DFT results

1. YNi9In2 (space group R-3m): r2SCAN + spin-orbit coupling orbital moments (spins along c, Y) -0.004 μB
2. YFe6Si6 (space group P6/mmm, #191): r2SCAN + spin-orbit coupling orbital moments (spins along c, Fe) 0.047 μB, orbital moments (spins along a, Fe) 0.047 μB
3. KNaMnO2 (space group Cccm, #66): r2SCAN + spin-orbit coupling orbital moments (spins along c, Mn) 0.001 μB, orbital moments (spins along b, Mn) 0.002 μB
4. V2RuRh (space group Amm2, #38): r2SCAN + spin-orbit coupling orbital moments (spins along c, Ru) 0.000 μB, orbital moments (spins along a, Ru) 0.003 μB
5. TiFeSi (space group P-62m, #189): r2SCAN + spin-orbit coupling orbital moments (spins along c, Fe) 0.038 μB, orbital moments (spins along a, Ti) -0.007 μB, orbital moments (spins along a, Fe) 0.041 μB
6. Ni2IrPt2 (space group R-3m): r2SCAN + spin-orbit coupling orbital moments (spins along c, Ir) 0.053 μB, orbital moments (spins along c, Pt) 0.057 μB, orbital moments (spins along a, Ni) 0.009 μB, orbital moments (spins along a, Ir) 0.147 μB, orbital moments (spins along a, Pt) 0.078 μB
7. VCr2Ni9 (space group P4/mmm, #123): r2SCAN + spin-orbit coupling orbital moments (spins along c, V) -0.010 μB, orbital moments (spins along c, Cr) 0.007 μB, orbital moments (spins along a, Cr) 0.006 μB
8. VCoNiPt (space group Pmmm, #47): r2SCAN + spin-orbit coupling orbital moments (spins along b, Ni) 0.009 μB
9. Ni2VSn (space group C2/m, #12): r2SCAN + spin-orbit coupling orbital moments (spins along b, V) -0.004 μB, orbital moments (spins along [−0.31 0 1], V) 0.002 μB
10. MnFePtGa (space group Imm2): r2SCAN + spin-orbit coupling orbital moments (spins along a, Mn) 0.021 μB, orbital moments (spins along a, Fe) 0.057 μB, orbital moments (spins along a, Ga) 0.003 μB, orbital moments (spins along b, Mn) 0.023 μB, orbital moments (spins along b, Fe) 0.063 μB
11. TlMnSnBr5 (space group C2/c, #15): r2SCAN + spin-orbit coupling orbital moments (spins along [1 0 0.14], Mn) 0.015 μB, orbital moments (spins along b, Mn) 0.014 μB
12. VFeRh4Zn2 (space group P4/mmm, #123): r2SCAN + spin-orbit coupling orbital moments (spins along c, V) 0.019 μB, orbital moments (spins along c, Fe) 0.059 μB, orbital moments (spins along c, Rh) 0.016 μB, orbital moments (spins along a, V) 0.018 μB, orbital moments (spins along a, Fe) 0.061 μB, orbital moments (spins along a, Rh) 0.017 μB
13. HfFe2SiC (space group Cmcm, #63): r2SCAN + spin-orbit coupling orbital moments (spins along b, Fe) 0.059 μB, orbital moments (spins along c, Fe) 0.053 μB
14. V5Ru4Rh (space group P4/mmm, #123): r2SCAN + spin-orbit coupling orbital moments (spins along c, Rh) 0.007 μB, orbital moments (spins along a, Rh) 0.000 μB
15. LiCrS2 (space group P-3m1, #164): r2SCAN + spin-orbit coupling orbital moments (spins along a, Cr) -0.015 μB, orbital moments (spins along [0.50 1 −0.10], Cr) -0.015 μB
16. Ni5Rh2Cu2 (space group C2/m): r2SCAN + spin-orbit coupling orbital moments (spins along [0.65 0 1], Rh) 0.065 μB, orbital moments (spins along [0.65 0 1], Cu) 0.002 μB, orbital moments (spins along b, Rh) 0.061 μB
17. Ni4Pd (space group Immm): r2SCAN + spin-orbit coupling orbital moments (spins along b, Pd) 0.026 μB, orbital moments (spins along c, Pd) 0.026 μB
18. FeIr4Zn2Ge (space group P4/mmm, #123): r2SCAN + spin-orbit coupling orbital moments (spins along c, Fe) 0.088 μB, orbital moments (spins along c, Ir) 0.016 μB, orbital moments (spins along c, Ge) -0.002 μB, orbital moments (spins along a, Fe) 0.092 μB, orbital moments (spins along a, Ge) -0.001 μB
19. VFeNi6 (space group P4/mmm, #123): r2SCAN + spin-orbit coupling orbital moments (spins along c, Fe) 0.057 μB, orbital moments (spins along a, Fe) 0.055 μB
20. MoFeIr2 (space group I4/mmm, #139): r2SCAN + spin-orbit coupling orbital moments (spins along c, Mo) 0.033 μB, orbital moments (spins along c, Fe) 0.061 μB, orbital moments (spins along c, Ir) 0.004 μB, orbital moments (spins along a, Fe) 0.071 μB, orbital moments (spins along a, Ir) 0.011 μB
21. TiNiRhPd (space group Pmmm, #47): r2SCAN + spin-orbit coupling orbital moments (spins along a, Rh) 0.018 μB, orbital moments (spins along a, Pd) 0.010 μB, orbital moments (spins along c, Ti) -0.004 μB, orbital moments (spins along c, Ni) 0.040 μB
22. rock-salt CrN (space group Fm-3m): r2SCAN + spin-orbit coupling orbital moments (spins along c, Cr) -0.019 μB
23. RbMnIO6 (space group P312, #149): r2SCAN + spin-orbit coupling orbital moments (spins along [0.03 0 1], Mn) -0.015 μB, orbital moments (spins along [1 0 −0.02], Mn) -0.014 μB
24. CaCoGa2 (space group Cmcm, #63): r2SCAN + spin-orbit coupling orbital moments (spins along c, Co) 0.077 μB
25. PbGdCuSe3 (space group Cmcm, #63): r2SCAN + spin-orbit coupling orbital moments (spins along b, Gd) 0.025 μB, orbital moments (spins along a, Gd) 0.024 μB
26. NbFeRuPt (space group Pmmm, #47): r2SCAN + spin-orbit coupling orbital moments (spins along b, Ru) 0.014 μB
27. NbFe2Ni (space group P4/mmm): r2SCAN + spin-orbit coupling orbital moments (spins along c, Nb) -0.007 μB, orbital moments (spins along c, Fe) 0.050 μB, orbital moments (spins along c, Ni) 0.013 μB, orbital moments (spins along a, Fe) 0.044 μB
28. YVMnGe2 (space group I-4m2, #119): r2SCAN + spin-orbit coupling orbital moments (spins along c, Mn) 0.016 μB, orbital moments (spins along a, Y) -0.008 μB, orbital moments (spins along a, Mn) 0.014 μB
29. Fe2As3 (space group R-3c, #167): r2SCAN + spin-orbit coupling orbital moments (spins along c, Fe) 0.046 μB
30. Na3Bi2CrSe6 (space group C2/m, #12): r2SCAN + spin-orbit coupling orbital moments (spins along [1 0 0.05], Bi) -0.002 μB, orbital moments (spins along b, Bi) -0.002 μB
31. Ti3CoAl3Ge2 (space group P-62m, #189): r2SCAN + spin-orbit coupling orbital moments (spins along c, Co) 0.026 μB
32. MnCo3 (space group P4/mmm): r2SCAN + spin-orbit coupling orbital moments (spins along c, Mn) 0.016 μB, orbital moments (spins along a, Mn) 0.015 μB